Calculated properties

[r2SCAN+rVV10] amorphous Al2O3 with 7.2 OH per nm², inhibitor layer of bis(dimethylamino)dimethylsilane (bound by SiMe2(NMe2)2 + H* → SiC4H12N* + C2H7N), 1.11 nm² cell, 0.9 molecules per nm² (remark: one patch of a glass that a learned potential made; the slab has a lower form): vdW surface coverage fraction = 0.37, maximum gap diameter, d_max = 7.0 angstrom, mean height of the topmost atoms of the molecules above the surface = 3.7 angstrom